When LuZr2Pt3Sn2Bi (Imm2) is calculated with DFT (r2SCAN), the K0 is 129 GPa.

When monoclinic AlCsTe2 (C2/c, #15) is calculated with the study of doping limits (r2SCAN+rVV10, against HSE06's band edges), the Fermi-level limit for hole doping, measured upward from the top of the valence band is -0.47 eV and the n-type dopability limit below the conduction-band minimum (CBM) is 0.17 eV.

When tetragonal CuRhS4Zr (P4122, #91) is calculated with DFT (r2SCAN), the crystal density is 4.95 g/cm3, the formation energy ΔEcp relative to the most competing phases is -20 meV atom⁻¹ and the cohesive energy is 4.92 eV/atom.

When Hf2Ti5Al13 (P4/mmm) is calculated with DFT (r2SCAN), the mean atomic volume is 16.3 A^3/atom.